Computed values

r2SCAN run on CdPtSn2O6 [Cmmm] finished: computed E_g^SOC = 0.00 eV
r2SCAN run on Ag4AuGa4 [I4/mmm] finished: volume per atom = 17.1 Å3/atom